Calculated properties

amorphous indium zinc oxide with an atomic In:Zn ratio of 5:1, O atom (bonded to 3 In and 1 Zn; 3.48 Å from the defect) at interstitial H (charge -1; as a hydroxyl; nearest metals Zn at 2.4 Å, Zn at 2.4 Å, Zn at 2.5 Å, In at 2.5 Å and In at 3.1 Å) | r2SCAN (remark: not checked against measurements; a learned potential made the glass; metals trap two of the electrons, and in HSE06 such forms are almost never as stable as charge +1; includes a lasting rearrangement of the glass; without the cell's charged background, about 0.2 eV higher per unit of positive charge; with the core hole its sign may differ) | O 1s binding energy shift in the initial-state approximation, relative to the O mean in the pristine film 0.15 eV | initial-state oxygen 1s core-electron binding energy minus that of the same atom without the defect -0.16 eV
a-In–Ga–Zn–O with cation ratio In:Ga:Zn = 3:1:1, O atom (of a hydroxyl; neighbours In at 2.18 Å (which has 6 O), In at 2.23 Å (5 O), In at 2.32 Å (5 O); H at 0.998 Å; 1.0 Å from the defect) at interstitial H (charge +1; as a hydroxyl; nearest metals In at 2.6 Å, Ga at 2.7 Å, In at 2.7 Å, In at 2.9 Å and In at 3.0 Å), 1 eV broadening, energy scale calibrated to ZnO's measured peak | LAK with a full core hole on r2SCAN geometries (remark: such values missed their lab check; a learned potential made the glass) | E_onset (O K-edge, σ = 0.25 Mb) 533.33 eV | absorption-weighted mean photon energy ⟨E⟩ at the O K edge from 528 to 548 eV 539.52 eV | photon energy of the 1st of 2 absorption maxima at the oxygen K edge 534.6 eV | position of the 2nd of 2 oxygen K-edge absorption peaks 539.6 eV
amorphous In-Ga-Zn oxide (In:Ga:Zn = 5:1:6), Zn atom (bonded to 4 O; 3.88 Å from the defect) at an O vacancy (charge 0; the missing O was bonded to 2 In and 2 Zn; nearest metals In at 1.7 Å, Zn at 1.7 Å, In at 2.4 Å, Zn at 2.7 Å and Zn at 3.1 Å) | LAK on r2SCAN geometries (remark: such values missed their lab check; a learned potential made the glass) | ⁶⁷Zn quadrupolar coupling constant C_Q 7.5 MHz
bare Ni(111) substrate, ordered monolayer of the sulfonic acid C12H26O3S (R-SO3H → RSO3* + ½ H2, R = dodecyl), 3.85 molecules per nm², 1 per cell | rev-vdW-DF2 (remark: this kind of calculation missed its lab check) | monolayer height, measured from the uncoated surface's highest atom to the molecules' highest atom with H omitted 12.8 Å